Formula & Space group & Case & Functional & Surface formation energy [J m⁻²] \\
\hline
orthorhombic LaGeBi(131) surface & Cmcm & - & r2SCAN+rVV10 & 0.89 \\
lenaite (silver iron sulfide) & - & (101)-oriented surface & DFT-r2SCAN & 0.87 \\